Calculated properties

compound & space group & system & functional & remark & result \\
\hline
Mo & Im-3m & interstitial oxygen atom paired with a substitutional phosphorus atom on the molybdenum site, 108-site cell, 2.81 Å separation, no common host neighbours, O with 5 Mo neighbours & PBEsol on rescaled r2SCAN geometries & not checked against measurements; the interaction reaches far, so further shells and periodic images may matter & binding energy (positive if they attract) 0.599 eV \\
nickel silicide NiSi & Pnma & defect pair of platinum and off-center carbon, each replacing one nickel atom,, MnP-type lattice, 96-site supercell, 3.47 Å apart on sites 3.34 Å apart, with 1 host neighbour(s) in common, C next to 4 Si and 1 Ni & r2SCAN & not checked against measurements; may include binding to the vacancy beside C; the interaction reaches far, so further shells and periodic images may matter & binding energy (positive if they attract) 0.115 eV \\
one Hf atom on free-standing monolayer 1H-MoS2 with Re in place of one Mo & - & - & RPBE on r2SCAN+rVV10 geometries & the same calculation in r2SCAN+rVV10 missed its lab check; a lower state that displaces an atom of the sheet isn't counted & binding energy (at its deepest site, against the free atom, positive if bound) 3.59 eV; energy relative to an adatom on the pristine sheet (at its deepest site) -1.66 eV \\
Ir & Fm-3m & Ti_Ir-H_i pair, cell with 108 lattice sites, defect–defect distance 2.04 Å, 4 bridging host atoms, H 5-fold coordinated to Ir & RPBE on rescaled r2SCAN geometries & not checked against measurements & binding energy (positive if they attract) 0.147 eV \\